First-principles data

According to DFT (PBEsol), a neutral vacant Hf site (Va_Hf) in ordered Hf0.5Zr0.5 (R-3m, no. 166) (zirconium-rich, 32 atoms/cell) has a defect formation enthalpy ΔH_f of 2.2 eV. According to DFT (r2SCAN), K at the Ba position (K_Ba) in ordered Ba0.5Sr0.5 (Pm-3m, no. 221) (substituted fraction x = 1/16) has a density of states within about 0.4 eV of the Fermi energy of 1.449 states/eV per atom. At the LAK level, a sheet of AlGa5Se6 shows a theoretical energy band gap of 2.7 eV. According to DFT (PBEsol), a Si(110) slab (H-terminated 3.8 Å slab) has an electron affinity of 3.0 eV. According to DFT (PBEsol), a 2D sheet of GeSiO3 has an electron affinity of 1.6 eV. At the DFT (PBE) level, a 2D sheet of C shows an average in-plane Young's modulus Y_2D of 166.0 N/m. According to DFT-LDA, Hf at the Ti position (Hf_Ti) (site 1 of 2) in Ti2IrPtSi4 (Pm, no. 6) ((100) biaxial strain ε_∥ = +1.5% (ordered-cell indexing), 25% Hf) has a density of states within about 0.4 eV of the Fermi energy of 0.446 states/eV per atom. According to PBE+D4, a B1 KF(001) slab (10.8 Å thick film) has a theoretical energy band gap of 5.3 eV. In the lab, bulk KF (rock-salt, Fm-3m) shows a band gap of 11.0 eV (approximate). At the DFT (PBEsol) level, a neutral vacant Ni site (Va_Ni) (next to 6 Fe and 6 Ni) in NiFe (Fmmm, no. 69) (nickel-rich, 32 atoms/cell) shows a defect formation enthalpy ΔH_f of 2.0 eV. At the HSE06@PBE level, a slab cut parallel to the (001) plane of CaCl2 (~10 Å thick) shows a theoretical minimum vertical band gap of 6.446 eV. According to rev-vdW-DF2, Bi at the Sb position (Bi_Sb) in Ge2SbGaTe5 (P3m1, no. 156) (substituted fraction x = 1/4) has a substitution energy of -0.2 eV. According to HSE06@PBE, the (11-20) surface of MgZnSSe (P3m1) (10.1 Å film) has an electron affinity of 3.3 eV. At the revTPSS level, MgBC (P-6m2, no. 187) shows a density of states within about 0.4 eV of the Fermi energy of 0.165 states/eV per atom. According to DFT (PBEsol), a ZnO(100) slab (P42/mnm, no. 136) (8.3 Å thick film) has an E_surf of 0.7 J/m^2. At the DFT (PBE) level, CuSn4 (Ccce, no. 68) (remark: doubtful: it includes the strain energy of another functional's geometry) shows a heat of formation of 0.1 eV atom⁻¹. According to hybrid DFT (HSE06), an ordered PbS0.5Se0.5(11-20) slab (R-3m, no. 166) (8.6 Å thick film) has an electron affinity of 3.2 eV.